OH-covered amorphous SiO2 (4.1 nm⁻²), etch step (*O)2SiF2 + HF(g) + NH3(g) → (*O)SiF3 + *OH + NH3(g) (HF breaking the Si-O back bond, with NH3 as the proton's relay), site with one Si atom initially bonded to two F (1.58, 1.58 Å) and two O (1.59, 1.61 Å), 1.45 nm² surface cell by r2SCAN+rVV10 (remark: one patch of a glass that a learned potential made; one site of one small amorphous model; the reference surface relaxed to a lower form; the surface is metastable, as it has a lower form) => bond distance of the new Si–F bond in the final state 1.58 Å, bond distance of the new O–H bond in the final state 0.96 Å
mono-H-terminated Si(100)-(2×1) (one H bonded to each dimer atom), etch step (*Ge)(*Si)(*SiH)SiF + HF(g) + H2O(g) → (*Si)(*SiH)SiF2 + *GeH + H2O(g) (HF breaking the Si-Ge back bond, with H2O as the proton's relay; Ge in place of one of the site's Si neighbours), 1.18 nm² slab cell by r2SCAN+rVV10 => bond distance of the new Si–F bond in the final state 1.60 Å, bond distance of the new Ge–H bond in the final state 1.54 Å